According to HSE06, ZrV3S6 (P6322) has a computed minimum vertical gap between the valence and conduction bands of 1.10 eV.
According to HSE06, DyTmAg2Te4 (Cmm2, no. 35) (remark: 4f levels left out) has a computed minimum vertical gap between the valence and conduction bands of 1.43 eV, a bandgap calculated with spin–orbit coupling (SOC) of 1.34 eV and a computed direct gap Eg,dir with spin-orbit coupling included of 1.36 eV.
At the r2SCAN level, CaRh3SnSi (P-6m2, no. 187) shows a heat of formation of -0.73 eV per atom.
At the r2SCAN level, LaRh2Sn2 (I4/mmm) shows a density of states at the Fermi level with spin-orbit coupling of 0.61 per eV per atom.